At the r2SCAN on a learned potential's geometries level, an excess hydrogen atom in a-WSi₂ (mean over cells) (remark: the chain of hops may not join up in DFT; a learned potential made the glass) shows a mean hop length along the easiest endless path of 1.5 Å.